DFT results

- HCN/Ru(0001): rev-vdW-DF2 zero-point energy change on adsorption 0.04 eV, net Bader charge on the adsorbate -0.84 e, work function change on adsorption (one adsorbate per 1.02 nm²) -0.27 eV, highest harmonic wavenumber of the adsorbate 3009 cm-1
- CH₂CHCCH/Mo(111): rev-vdW-DF2 zero-point energy change on adsorption -0.04 eV, net Bader charge on the adsorbate -1.71 e, work function change on adsorption (one adsorbate per 1.2 nm²) -0.20 eV, highest harmonic wavenumber of the adsorbate 3004 cm-1
- SiBr₂I₂ on Si-terminated hexagonal MoSi₂(10-11): rev-vdW-DF2 zero-point energy change on adsorption 0.02 eV, net Bader charge on the adsorbate 0.01 e, work function change on adsorption (one adsorbate per 1.07 nm²) -0.21 eV, highest harmonic wavenumber of the adsorbate 455 cm-1